DFT results

Within DFT (r2SCAN), SrLaRh2Ga4 (space group Amm2) is found to have a ρλ along the worst axis of 21.0 ×10⁻¹⁶ Ω m².
Within DFT (r2SCAN), Ta14Pt (space group P42/mnm) is found to have a ρλ along the worst axis of 36.1 ×10⁻¹⁶ Ω m².
Within DFT (r2SCAN), Sr3Cu2O6 (space group I4/mmm) is found to have a ρλ along the worst axis of 183 ×10⁻¹⁶ Ω m².
Nb<sub>4</sub>GaSiC<sub>2</sub> (space group P-6m2, no. 187) was studied in DFT (r2SCAN), where its ρλ along the worst axis equals 40.8 ×10⁻¹⁶ Ω m².